Within PBEsol+DMFT, Zr2Mo2CrC5 (space group R3m) (+2% uniaxial strain along [0001], other dimensions held) is found to have a largest paramagnetic-state d-shell local moment at long times of 1.690 μ_B and a highest instantaneous on-site magnetic moment of the d electrons of 2.438 μ_B. Hf6VSb2 (space group P-62m) (+5.4% shear strain between [1-100] and [0001]) was studied in PBEsol+DMFT, where its largest paramagnetic-state d-shell local moment at long times equals 0.275 μ_B, its highest instantaneous on-site magnetic moment of the d electrons equals 1.889 μ_B and its quasiparticle mass enhancement equals 1.071. Within PBEsol+DMFT, Ni3Sb2 (space group Ibam) (-1% biaxial strain in the (001) plane) is found to have a largest paramagnetic-state d-shell local moment at long times of 0.044 μ_B, a highest instantaneous on-site magnetic moment of the d electrons of 0.975 μ_B and a quasiparticle mass enhancement of 1.286. Cu8Co (space group I4/mmm) was studied in PBEsol+DMFT, where its largest paramagnetic-state d-shell local moment at long times equals 1.262 μ_B, its highest instantaneous on-site magnetic moment of the d electrons equals 1.685 μ_B and its quasiparticle mass enhancement equals 3.501.